Calculated properties

compound & symmetry & method & N(E) within ~0.2 eV of EF [states/eV per atom] & Fermi velocity averaged over the Fermi surface [10⁵ m/s] & largest on-site spin moment [Bohr magnetons] \\
\hline
MnFe₂Co & P-6m2, No. 187 & DFT (LDA) & 1.578 & 2.458 & 0.000 \\